First-principles data

formula	space group	theory	density [g/cm^3]	crystal binding energy relative to isolated atoms [eV per atom]
orthorhombic AlZnSbTe	P2221	r2SCAN+rVV10	4.94	3.02